First-principles data

* tetragonal Nb₃IrPt₂ (space group P4/mmm, tetragonal): DFT-HSE06 formation energy from the elements -0.75 eV/atom
* tetragonal La₃O₄Cl (space group P4/mmm, tetragonal): DFT-r2SCAN (remark: without LO-TO splitting) highest optical phonon frequency at Γ 526 cm-1
* hexagonal ordered Hg₀.₅Cd₀.₅S₀.₅Se₀.₅ (space group P6₃mc, hexagonal): DFT (LDA) (remark: without LO-TO splitting) highest optical phonon frequency at Γ 283 cm-1
* orthorhombic Li₄CuNCl₂ (space group Immm, orthorhombic): DFT (LDA) atomic volume 14.7 Å³ per atom